Computed values

When Mo9Nb3S6As2Se16 (#150) (middle pair) is calculated with DFT-r2SCAN, the near-Fermi-level density of states (DOS, window half-width ≈ 0.4 eV) is 0.382 states/eV per atom.
When a substitutional Si impurity at the vanadium site (Si_V) in D022 vanadium trialuminide (1 in 9) is calculated with SOGGA11, the near-Fermi-level density of states (DOS, window half-width ≈ 0.4 eV) is 0.501 states/eV per atom.
When a substitutional Au impurity at the Ir site (Au_Ir) in Ir3Ru3V2 (#187) (1 in 9) is calculated with DFT-r2SCAN, the near-Fermi-level density of states (DOS, window half-width ≈ 0.4 eV) is 0.937 states/eV per atom.
When a (100) slab of CdLi2SiS4 (#82) (8.4 Å film) is calculated with DFT-HSE06, the EA is 2.63 eV.
We ran DFT-PBEsol on PdFeNb6 (#200) and found that its near-Fermi-level density of states (DOS, window half-width ≈ 0.4 eV) is 0.945 states/eV per atom.
We ran DFT-HSE06 on a neutral vacancy on the Pt sublattice (V_Pt) in PtNb (#123) (32-atom cell) and found that its near-Fermi-level density of states (DOS, window half-width ≈ 0.4 eV) is 0.524 states/eV per atom.
We ran DFT-r2SCAN on a (100) slab of MnNb8 (#139) (14.5 Å film) and found that its near-Fermi-level density of states (DOS, window half-width ≈ 0.2 eV) is 0.998 states/eV per atom.
We ran DFT-HSE06 on a (11-20) slab of ZnCaSbH (#160) (4.3 Å film) and found that its valence band maximum below the vacuum level is 4.91 eV.
When a (010) slab of In3AsS3 (#8) (10.1 Å film) is calculated with PET-OMat-S (machine-learned potential), the surface energy is 0.33 J/m^2.
We ran r2SCAN+D3(BJ) on a two-dimensional structure of 12H-cadmium iodide (#164) (3 layers) and found that its calculated bandgap is 2.74 eV. Measurements on bulk CdI2 (hexagonal) find a band gap of 3.47 eV.
We ran DFT-HSE06 on SnPd5Mg6 (#12) and found that its near-Fermi-level density of states (DOS, window half-width ≈ 0.4 eV) is 0.299 states/eV per atom.
We ran r2SCAN+rVV10+SOC on Sr2Ag4SnGe3 (C222) and found that its near-Fermi-level density of states (DOS, window half-width ≈ 0.4 eV) is 0.395 states/eV per atom.
When a substitutional Al impurity at the Ge site (Al_Ge) (10-fold site) in ordered Hf0.25Ti0.75Ge0.5Si1.5 (#5) (1 in 6) is calculated with DFT-HSE06, the near-Fermi-level density of states (DOS, window half-width ≈ 0.4 eV) is 0.295 states/eV per atom.
When Cu3Co2Ti3 (#189) is calculated with SevenNet-l3i5 (machine-learned potential) (remark: doubtful: it relaxed to a cell whose proportions differ from the given one's by over 8%), the mean atomic volume is 13.6 A^3/atom.
We ran DFT-PBEsol on a (110) slab of Au2RuY3 (#123) (9.8 Å film) and found that its work function is 3.46 eV.
We ran DFT-HSE06 on a neutral In-on-Sb antisite (site 3 of 3) in In3Al2Sb5 (Cm) (30-atom cell) and found that its calculated largest energy gap near the Fermi level is 0.484 eV and its calculated occupied-unoccupied gap is 0.000 eV.
We ran MEAM (force field) on a (101) slab of Cu7Ag2 (#139) (10.9 Å film) and found that its surface energy is 1.19 J/m^2.
When a (100) slab of AgMoZr6 (#12) (7.0 Å film) is calculated with DFT-HSE06, the work function is 3.85 eV.
We ran DSH on a substitutional Cu impurity at the Zn site (Cu_Zn) (site 3 of 4) in Zn2MgO3 (#38) (1 in 8) and found that its M_tot per cell is 1 μB and its highest spin magnetic moment among all atomic sites is 0.866 μB.
We ran SevenNet-l3i5 (machine-learned potential) on Al2Si2O7 (P21/c) and found that its K0 is 131 GPa.
We ran mBEEF on indium(III) telluride (#164) and found that its near-Fermi-level density of states (DOS, window half-width ≈ 0.4 eV) is 0.443 states/eV per atom.
We ran MS-PBEl on a neutral vacancy on the Te sublattice (V_Te) (site 2 of 2) in La8SbP3Te4 (#166) (32-atom cell) and found that its near-Fermi-level density of states (DOS, window half-width ≈ 0.4 eV) is 0.512 states/eV per atom.
We ran r2SCAN+SOC on a (100) slab of RhIrBaP2 (#119) (3.9 Å film) (remark: doubtful: the cells may differ in a second way, such as a distortion that only some of them made, so their differences needn't come from the stated change) and found that its work function is 4.39 eV.
We ran DFT-HSE06 on a neutral Po vacancy in La4PoTe3 (Pm-3m) (32-atom cell, from the pure elements) (remark: doubtful: it includes the strain energy of another functional's geometry) and found that its formation energy is 3.47 eV.